Compound  Symmetry  System  Functional  Remark  Result
Ge2Si3  Cm  B substituting for Si (site 3 of 6), 1 in 18  GFN1-xTB (tight binding)  -  calculated widest gap in the density of states around EF 0.339 eV; calculated energy separation between the highest filled and lowest empty states 0.000 eV
L10 PdPt  P4/mmm  (101) surface, 9.0 Å film  LDA  doubtful: it includes the strain energy of another functional's geometry  surface energy per unit area 2.12 J m-2